DFT results

| compound | system | method | remark | result |
|---|---|---|---|---|
| Ni at the Σ5 symmetric tilt grain boundary with [001] tilt axis and (310) GB plane in bcc Mo | areal solute density 1/0.78 nm⁻² | DFT (r2SCAN) | only its sign was checked against measurements | Rice-Wang change in the work of separation per solute atom (negative if embrittling) (solute at its most stable site on either fracture surface) -0.77 eV; change in the work of separation per area (solute at its most stable site on either fracture surface) -0.16 J/m² |
| B-doped Σ11 (113)[1-10] symmetric tilt grain boundary in fcc Cu | areal solute density 1/0.85 nm⁻² | DFT (r2SCAN) | only its sign was checked against measurements | Rice-Wang change in the work of separation per solute atom (negative if embrittling) (solute left where the cleavage finds it) 0.35 eV; change in the work of separation per area (solute left where the cleavage finds it) 0.07 J/m² |